## Sr₂LaO₃ (#166)
r²SCAN results
net moment: 0.00 μB/atom

## AlMoO₃(PO₄) (#2)
r2SCAN+rVV10 results
volume: 10.9 Å³/atom